r²SCAN on r²SCAN+rVV10 geometries run on bare, unpassivated (0001) surface of the α polymorph of Al2O3, surface Al atom (bonded to 3 O, and to N of the adsorbate; 0.3 Å above the adsorbate-free surface's top heavy atom; one of 3 alike) beside intact adsorbed W(NtBu)2(NMe2)2, adsorbate coverage of 0.73 per nm² finished: Al Bader charge (ground state) = 2.46 e, net Bader charge of the core-ionized aluminum atom, core-hole charge included = 2.92 e, spread of the Al 2p3/2 initial-state shifts across like atoms (highest minus lowest) = 0.49 eV
scalar-relativistic Hartree-Fock run on Ga–Ga pair (neutral atoms, isolated), lowest electronic state found, head-on collision, vs. center-of-mass energy (remark: not checked against measurements) finished: minimum interatomic separation R_min in a collision at 1 eV = 1.994 angstrom, minimum interatomic separation R_min in a collision at 3 eV = 1.806 angstrom, minimum interatomic separation R_min in a collision at 10 eV = 1.540 angstrom, minimum interatomic separation R_min in a collision at 30 eV = 1.273 angstrom, minimum interatomic separation R_min in a collision at 100 eV = 1.007 angstrom, minimum interatomic separation R_min in a collision at 300 eV = 0.797 angstrom
r²SCAN on r²SCAN+rVV10 geometries run on a-InGaZnO4 functionalized with OH at 6.9 groups/nm², F atom (bonded to C; one of 6 alike) of intact adsorbed hexafluoroacetylacetone (enol), adsorbate coverage of 0.86 per nm² (remark: one small patch, and a learned potential made the glass; the surface is metastable, as it has a lower form; at best metastable, as a reacted form is lower; a bond of the surface opens) finished: F Bader charge (ground state) = -0.67 e, net Bader charge of the core-ionized fluorine atom, core-hole charge included = 0.07 e, adsorbate's uptake of Bader electrons in response to core ionisation (overstates the charge transfer) = 0.17, spread of the F 1s initial-state shifts across like atoms (highest minus lowest) = 0.31 eV
r2SCAN run on In-Zn-O in the amorphous phase (In:Zn at. ratio 5:1), Zn atom (bonded to 5 O at 2.03 to 2.16 Å), quenched structure 2, no defects (remark: such values missed their lab check; a learned potential made the glass) finished: nuclear quadrupole coupling constant C_Q of ⁶⁷Zn = 22.3 MHz, quadrupolar asymmetry = 0.43
PBE0-D3(BJ)//ωB97X-D3(BJ) run on gaseous SeO2, name: selenium dioxide (remark: this method's mean absolute error is over its lab check's limit) finished: EA_ad = 1.99 eV
PBE0-D3(BJ) run on gas-phase reaction Zr(OEt)4 + HF → ZrF(OEt)3 + EtOH (remark: not checked against measurements; the reactants first form a complex; the barrier from the reactants' complex may be much higher) finished: enthalpy of activation at 298 K (one step, relative to separated reactants) = -43.6 kJ mol⁻¹, activation entropy at 298 K and 1 bar for a single step, relative to separated reactants = -144 J/(mol K)
r2SCAN run on a-InGaZnO (In:Ga:Zn = 4:2:3), In atom (bonded to 4 O; 3.99 Å from the defect) at an O vacancy holding one H (charge -1; as H on metal; the missing O was bonded to 2 In and 1 Ga; nearest metals In at 1.9 Å, In at 2.1 Å, Ga at 2.9 Å, In at 3.1 Å and Ga at 3.2 Å) (remark: not checked against measurements; a learned potential made the glass; it may ionize in a larger cell; metals trap two of the electrons, and in HSE06 such forms are almost never as stable as charge +1; includes a lasting rearrangement of the glass; without the cell's charged background, about 0.2 eV higher per unit of positive charge; with the core hole its sign may differ) finished: In 1s binding energy shift without final-state effects, relative to the In average in the defect-free film = 0.33 eV, initial-state chemical shift of the In 1s XPS binding energy from the same atom's defect-free value = -0.03 eV
B2GP-PLYP-D3(BJ)//ωB97X-D3(BJ) run on the gas-phase ion-pair formation e⁻ + Mo(O)HCl → MoHCl⁺ (rearranged) + O⁻ + e⁻ (remark: not checked against measurements) finished: minimum energy thermochemically required for the reaction at 0 K = 13.59 eV
HSE06-D3//r²SCAN+rVV10 run on acetone adsorbed on fluorinated monoclinic HfO2(-111), with 18.3 F per nm², intact molecule, surface coverage 0.76 nm^-2 (remark: not checked against measurements; the surface is metastable, as it has a lower form; a bond of the surface opens) finished: binding energy to the surface (negative if bound) = -1.49 eV
rev-vdW-DF2 run on SiF2I2/IrSi(011), Si-terminated, axes b < a < c finished: F-Si bond length of the adsorbed species = 1.59 angstrom, Si-I bond length of the adsorbed species = 2.44 angstrom
ωB97M-V//PBE0-D3(BJ) run on gas-phase reaction Zr(OEt)4 → Zr(OH)(OEt)3 + C2H4 (remark: not checked against measurements) finished: enthalpy of activation, ΔH‡, at T = 298 K for one step = 276.9 kJ mol⁻¹, one-step free-energy barrier, ΔG‡, at T = 298 K and p = 1 bar = 271 kJ mol⁻¹, one-step free-energy barrier, ΔG‡, at T = 500 K and p = 1 bar = 266 kJ mol⁻¹, one-step free-energy barrier, ΔG‡, at T = 700 K and p = 1 bar = 261 kJ mol⁻¹
RPBE run on diffusion of the Si vacancy along the (103)[010] symmetric tilt grain boundary in C11b WSi2 (remark: not checked against measurements) finished: energy barrier to migration along [010] = 1.08 eV, energy barrier to migration along [-301] = 1.51 eV, migration barrier along the easiest direction, referenced to bulk = 0.46 eV, migration barrier in the easiest direction minus the bulk's, plus the segregation energy = -0.98 eV
HSE06 on r²SCAN geometries run on amorphous In-Ga-Zn oxide (In:Ga:Zn = 3:1:2), In atom (bonded to 5 O; 3.65 Å from the defect) at interstitial H (charge -1; as a hydroxyl; nearest metals Ga at 2.4 Å, In at 2.6 Å, In at 2.7 Å, Zn at 3.3 Å and In at 3.6 Å) (remark: such values missed their lab check, which had only other elements; a learned potential made the glass; it may ionize in a larger cell; metals trap two of the electrons, and in HSE06 such forms are almost never as stable as charge +1) finished: quadrupole coupling constant C_Q of ¹¹⁵In = 191 MHz
r²SCAN+rVV10 run on freestanding ZrO2 membrane with (001) faces and 2 cation layers, derived from the polar oIII polymorph (Pca2_1), polar direction [001], 1×2 periodicity, 1 O²⁻ relocated per 53 Å² cell (negative face → positive face, by as-cleaved polarity) (remark: not checked against measurements; the film left that phase as it relaxed, and what it became depends on the search) finished: effective co-ordination number of cation layer 1, counting inwards from the face with positive bound polarisation charge = 4.8, effective co-ordination number of cation layer 2, counting inwards from the face with positive bound polarisation charge = 4.7
r²SCAN-D4/SMD//B3LYP-D4 run on wet-etch step in which aqueous F⁻ breaks the Si-O bond of the SiO2 cluster model Si(OH)F2-OSiH3, 6 additional explicit water molecules, 1 M etchant, associative mechanism (remark: this method missed its lab check; the change with temperature is unreliable) finished: base-10 logarithm of the per-bond Eyring rate in s⁻¹ at 80 °C and an etchant concentration of 1 mol L⁻¹ = 6.5
r²SCAN+rVV10 run on Pca2_1 Hf0.5Zr0.5O2:(Al,Y) with 6.25% Al and 6.25% Y on the cation sublattice and 3.12% charge-compensating V_O on the O sublattice, cell and ions relaxed to zero stress, single Hf14Zr14Al2Y2O62 SQS cell (remark: not checked against measurements; uncertain, as one strain is very soft) finished: Hill-averaged bulk modulus = 203 GPa, Hill average of the shear modulus, μH = 80 GPa
r2SCAN run on a-InGaZnO (In:Ga:Zn = 1:1:4), H atom (neighbours Zn at 1.64 Å (which has 3 O), Zn at 1.78 Å (4 O); nearest O at 2.73 and 2.73 Å) at an O vacancy holding one H (charge 0; as H on metal; the missing O was bonded to 1 Ga and 2 Zn; nearest metals Ga at 1.8 Å, Zn at 1.9 Å, Zn at 2.1 Å, Zn at 3.2 Å and Zn at 3.2 Å) (remark: not checked against measurements; a learned potential made the glass; this form is never the stable one in HSE06) finished: ¹H isotropic hyperfine coupling constant = 82.1 MHz, principal hyperfine parameter Aii of ¹H (smallest in magnitude) = 78.5 MHz, principal ¹H hyperfine coupling constant of intermediate magnitude = 79.3 MHz, ¹H hyperfine interaction along the principal axis of strongest coupling = 88.5 MHz
B2GP-PLYP-D3(BJ)//ωB97X-D3(BJ) run on the gas-phase dissociative ionization e⁻ + GeEtCl → GeCl + C2H5⁺ + 2 e⁻ (remark: not checked against measurements) finished: minimum energy thermochemically required for the reaction at 0 K = 10.62 eV
r²SCAN+rVV10 run on amorphous SiO2 network averaging 1/6 OH group per Si atom (model stoichiometry Si36O75H6), reaction Si-OH + H2O → Si-OH + H2O of one molecule with one Si-OH bond, single typical site, bond length 1.62 Å, target Si coordination: 4 O, leaving O coordination: 1 H and 1 Si, angle to the bond at O: 118° (remark: the glass is a bond-switching model; the highest of 2 saddles) finished: calculated zone-center band gap of the transition-state supercell = 5.68 eV
ωB97M-V//r²SCAN+rVV10 run on amorphous SiO2 with 4.1 OH per 100 Å² of surface, Mo(CO)6 adsorbed on a full inhibitor layer of 1,2,4-triazole (bound by triazole + OH* → C2H2N3* + H2O; 3.4 per nm²), less one molecule per cell,, slab cell with a surface area of 1.45 nm² (remark: not checked against measurements; one patch of a glass that a learned potential made; the slab has a lower form) finished: energy change on adsorption of the intact molecule (negative if bound) = -0.75 eV
B2GP-PLYP-D3(BJ)//ωB97X-D3(BJ) run on electron-impact cracking of PbOCl2 gas to PbCl2⁺ + O + 2e⁻ (remark: not checked against measurements) finished: minimum energy thermochemically required for the reaction at 0 K = 10.80 eV
RPBE//rev-vdW-DF2 run on *BH2F → *BH2 + *F over Ru(0001) finished: energy of the activated complex relative to the reactant in the gas phase = -0.15 eV
r²SCAN+rVV10 with HSE06 band edges run on wurtzite cadmium selenide [P6_3mc], interstitial Cu (remark: a lower state may be missing) finished: highest stable charge state = 1 e, minimum stable charge state = 0.00 e
HSE06-D3(BJ)//r²SCAN+rVV10 run on amorphous Ta2O5 with 4.7 OH per 100 Å² of surface, reaction O-H* + Ru(dmpd)2 → O-Ru(dmpd)* + Hdmpd (Ru(dmpd)2 = bis(2,4-dimethylpentadienyl)ruthenium), slab cell with a surface area of 1.27 nm² (remark: not checked against measurements; one patch of a glass that a learned potential made; the slab has a lower form) finished: overall reaction energy, separated reactants to separated products = -0.02 eV
B2GP-PLYP-D3(BJ)//ωB97X-D3(BJ) run on gas-phase dissociative ionization e⁻ + InH2(NHMe) → InH(NHMe)⁺ + H + 2 e⁻ (remark: not checked against measurements) finished: minimum energy thermochemically required for the reaction at 0 K = 9.47 eV
ωB97M(2) with measured sublimation enthalpies and rev-vdW-DF2's formation energy of the solid run on the reaction Ni(PF3)4(g) + 2 SiH3Cl(g) → NiSi(s) + 4 PF3(g) + SiCl2(g) + 3 H2(g) (remark: the same calculation in ωB97M-V missed its lab check) finished: 298 K reaction enthalpy = 3.99 eV
HSE06 ΔSCF on r²SCAN+rVV10 geometries run on pristine p(2×2)-reconstructed Ge(100) with buckled dimers, Cl atom (bonded to Mo) of intact adsorbed MoO2Cl2, adsorbate coverage of 0.78 per nm² (remark: not checked against measurements; less sure, as electrons probably drifted into a level that the hole pulls down) finished: Cl 2p3/2 core-electron binding energy shift (ΔCEBE) relative to Cl bound to Mo in an isolated MoO2Cl2 molecule = -3.35 eV
r²SCAN+rVV10 run on pristine W(110), Mo(CO)6 adsorbed on a full inhibitor layer of pyrrole (bound by pyrrole → C4H4N* + ½ H2; 4.7 per nm²), slab cell with a surface area of 1.48 nm² (remark: not checked against measurements) finished: energy change on adsorption of the intact molecule (negative if bound) = -0.68 eV
RPBE//rev-vdW-DF2 run on reaction HF* → F* + H* on Si-terminated tetragonal MoSi2(112) precovered with 14.5 F per nm², lateral cell area: 1.24 nm² (remark: the layer has a lower arrangement that the search missed; the surface itself rearranges; the layer rearranges into a higher form than its reference, and a lower one may exist; may include a further rebuilding of the surface) finished: energy of the activated complex relative to the reactant in the gas phase = 1.24 eV, ETS(covered) − ETS(clean), both relative to the gas phase = 0.84 eV
B2GP-PLYP-D3(BJ)//ωB97X-D3(BJ) run on gas-phase dipolar dissociation e⁻ + AlCl(OH2) → AlCl⁻ + H2O⁺ + e⁻ (remark: not checked against measurements) finished: minimum energy thermochemically required for the reaction at 0 K = 12.67 eV
ωB97X-D3(BJ) run on transition state of the gas-phase ligand exchange Ir(acac)(CO)2 + BH3 → IrH(CO)2 + BH2OC(CH3)(CHC(CH3)(O)), singlet path, step 2 of 2; acac: acetylacetonate finished: modulus of the imaginary frequency ω‡ = 285 cm⁻¹, Ir···B separation in the additional bonding contact between the reactants = 2.38 angstrom, Mayer bond index of the additional Ir–B bond joining the two reactants = 0.50, Σq_Hirshfeld (atoms of reactant 1) = 0.15 e
HSE06-D3(BJ)//r²SCAN+rVV10 run on AlOF in the amorphous phase, ligand transfer F* + Hacac → acac* + HF, which hands acac to a top Al atom (originally bonded to 4 F and 2 O), A = 1.39 nm² per surface cell (remark: not checked against measurements; one site of one small amorphous model; other bonds change too; the product has a lower form; the starting site has a lower form) finished: overall reaction energy, separated reactants to separated products = 0.14 eV